Within r²SCAN, Zn6Cu6Ca [Immm] is found to have a volume-normalized absorption cross section of a small nanosphere in water (400–700 nm) of 19 μm²/μm³ and a volume-normalized absorption cross section of a small nanosphere in water (700–1350 nm) of 1.8 μm²/μm³.
In12PdLa4 [Im-3m] was studied in r²SCAN, where its volume-normalized absorption cross section of a small nanosphere in water (400–700 nm) equals 17 μm²/μm³ and its volume-normalized absorption cross section of a small nanosphere in water (700–1350 nm) equals 3.4 μm²/μm³.